Computed values

ZrCl4 adsorbed on bare monoclinic HfO2(-111), coverage 0.76 per nm², intact by rev-vdW-DF2//r2SCAN+rVV10 (remark: not checked against measurements; partly dissociated, with a bond stretched by over 18%) -> E_slab+ads − E_slab − E_ads,free -2.93 eV
amorphous InGaO_x (In/Ga = 1/1), Ga atom (bonded to 4 O; 3.69 Å from the defect) at an O vacancy holding one H (charge +1; as H on metal; the missing O was bonded to 3 In; nearest metals In at 2.0 Å, In at 2.1 Å, In at 2.5 Å, Ga at 3.2 Å and In at 3.5 Å) by HSE06 on r2SCAN geometries (remark: such values missed their lab check; a learned potential made the glass) -> quadrupole interaction constant C_Q of the ⁷¹Ga nucleus 21.9 MHz
the C54 TiSi2(001) / 11.9 Cl atoms per nm² / C54 TiSi2(001) junction, listed from the bottom up, close-packed rows parallel, with a the shortest axis and c the longest by LAK + Landauer transport (remark: the same calculation in r2SCAN missed its lab check on sharp joins of pure metals; an idealized interface; a lower structure may exist) -> specific resistance 99.2 fΩ m², average reflection probability R 98.2 %, conductance per area from the Landauer formula 0.009892 ×10¹⁵ S/m²
the hcp Ru(0001) / 3.5 N atoms per nm² / hcp Ru(0001) junction, listed from the bottom up, close-packed rows parallel by RPBE (remark: the same calculation in r2SCAN missed its lab check; an idealized interface) -> work of separation at the weakest cut 3.41 J/m²
Si40O70 model of amorphous SiOₓ with x = 1.75, reaction Si-Si + HF → Si-F + H-Si of one molecule with one Si-Si bond, at one representative 2.32 Å bond, attacked Si coordinated to 3 O and 1 Si, leaving Si coordinated to 3 O and 1 Si at 104°, 114° and 115° to that bond by rev-vdW-DF2 on r2SCAN+rVV10 geometries (remark: not checked against measurements; the glass is a bond-switching model) -> energy of the molecular precursor state relative to the gas-phase molecule plus the empty glass -0.45 eV
gaseous CFI2, name: fluorodiiodomethyl radical by CCSD(T)//ωB97X-D3(BJ) (remark: not checked against measurements) -> vertical ionization potential 8.11 eV, vertical electron affinity EA_v 1.17 eV, adiabatic electron affinity 2.51 eV, anion vertical detachment energy 3.30 eV
(0001) Al0.25Ga0.75N capped with Al2O3, N atom (bonded to 1 H at 1.02 Å, 1 Al at 1.91 Å and 2 Ga at 1.96 to 1.97 Å; 1.1 Å into the Al0.25Ga0.75N from the interface at the N face (000-1) of Al0.25Ga0.75N) in a stack by r2SCAN ΔSCF on HSE06 geometries (remark: atoms' shifts narrowly missed their lab check; one small model of the interface; the glass has partly ordered) -> N 1s CLS vs. mean BE inside Al0.25Ga0.75N 0.89 eV
Al(CH3)Cl2(a) → Al(CH3)Cl(a) + Cl(a) on the Mo(110) facet by harmonic transition-state theory on RPBE//rev-vdW-DF2 (remark: a pose with a barely broken bond is lower; no saddle, as the path falls straight to the products; a reactant or product has no intact minimum; further bonds break past the saddle) -> log10 of the reverse reaction rate per site in s⁻¹ at unit coverages and 300 °C 11.5
O vacancy in amorphous In–Ga–Zn–O with a cation ratio In:Ga:Zn of 1:3:2, N = 168 atoms, sample 2 by HSE06 + transition-state theory with r2SCAN prefactors (remark: a learned potential made the glass; not checked against measurements) -> log10 defect diffusivity (cm²/s), 100 °C, EF at conduction band minimum, trapping at q = 0 -27.3, log10 defect diffusivity (cm²/s), 200 °C, EF at conduction band minimum, trapping at q = 0 -21.7, log10 defect diffusivity (cm²/s), 300 °C, EF at conduction band minimum, trapping at q = 0 -18.1, log10 defect diffusivity (cm²/s), 400 °C, EF at conduction band minimum, trapping at q = 0 -15.5
amorphous SiO2 with 4.1 F per nm², ligand transfer F* + AlCl(CH3)2 → Cl* + AlF(CH3)2, which hands Cl to a top Si atom (originally bonded to 3 O and 1 F), 1.45 nm² cell by rev-vdW-DF2//r2SCAN+rVV10 (remark: r2SCAN+rVV10 missed its lab check on barriers; a higher saddle may lie on the way; one patch of a glass that a learned potential made) -> Ea from the adsorbed state 0.96 eV, transition state energy with respect to the separated reactants 0.31 eV, effective barrier including desorption, defined as the largest rise from any state to a later state 0.96 eV
niobium monoxide (space group #221) by r2SCAN + Boltzmann transport with electron-phonon scattering (remark: this method missed its lab check on Hall coefficients for a constant mean free path) -> initial slope dρ_H/dB of the ordinary Hall resistivity at 295 K (negative if electron-like) 3.67 ×10⁻¹⁰ m³/C, μ_Hall (T = 295 K, e-ph scattering only) 20 cm²/(V s)
gaseous (2,4-dimethylpentadienyl)(ethylcyclopentadienyl)ruthenium (Ru(EtCp)(dmpd)), C atom (bonded to H, 2 C and Ru; C-C 1.43 Å, C-Ru 2.18 Å), isolated molecular species by r2SCAN on r2SCAN+rVV10 geometries -> Bader effective charge of carbon in the ground state -0.19 e, final-state Bader charge of C, including the core-hole charge -1.21 e
perovskite LaAlO3, (001) film at 0% biaxial strain, space group C2/c, pseudocubic axes a ≤ b by PBEsol on r2SCAN+rVV10 geometries (remark: this method missed its lab check; its symmetry isn't settled) -> clamped-ion permittivity ε∞,a 4.81, high-frequency dielectric constant along b 4.81, cc component of the high-frequency dielectric tensor ε∞ 4.81
native copper oxide modeled as Cu2O(100) with 5.6 bridging OH nm⁻², reaction Mo(cht)(CO)3 → C10H7MoO3* + H* (by C-H scission; Mo(cht)(CO)3 = tricarbonyl(cycloheptatriene)molybdenum), 10 Pa gas pressure, 1.43 nm² cell by transition-state theory on r2SCAN+rVV10 (remark: this method missed its lab check on sticking probabilities; a by-product's leaving isn't counted; the product can fall back, so it assumes a further step that takes 1 s; with estimated vibrations) -> log10 of the net turnover frequency in s⁻¹ at 150 °C, neglecting competing reactions -18.1, log10 of the net turnover frequency in s⁻¹ at 250 °C, neglecting competing reactions -17.6, log10 of the net turnover frequency in s⁻¹ at 350 °C, neglecting competing reactions -17.2, log10 of the net turnover frequency in s⁻¹ at 450 °C, neglecting competing reactions -17.0
Hf(MeCp)2Me(OMe) adsorbed on hydroxylated α-Al2O3(0001), with 15.3 bridging OH per nm², coverage 0.73 × 10¹⁴ cm⁻², molecular state by r2SCAN+rVV10 (remark: not checked against measurements) -> E_slab+ads − E_slab − E_ads,free -1.04 eV
ordered GeSe0.75S0.25 (space group #2), substitutional B impurity at the Se site, ordered-alloy cell, site 2i, Ge coordination number 3, mean interatomic distance to these Ge atoms 2.56 Å by DD-RSH-CAM (remark: this charge state isn't settled) -> nearest-neighbour B–Se distance, charge state +3 2.01 Å, off-center distance of the B dopant, charge state +3 3.16 Å, nearest-neighbour B–Se distance, charge state +1 2.09 Å, off-center distance of the B dopant, charge state +1 1.28 Å, nearest-neighbour B–Ge distance, charge state -1 2.08 Å, off-center distance of the B dopant, charge state -1 0.29 Å